Calculated properties

r2SCAN run on LiLaZnAs2 (#156) finished: first-neighbor distance r(Zn–As) = 2.50 Å, first-neighbor distance r(Li–As) = 2.57 Å, first-neighbor distance r(La–As) = 3.03 Å
r2SCAN run on Ba2SrGe2 (#71) finished: Ge–Ge nearest-neighbor distance = 2.75 Å, first-neighbor distance r(Sr–Ge) = 3.31 Å, first-neighbor distance r(Ba–Ge) = 3.45 Å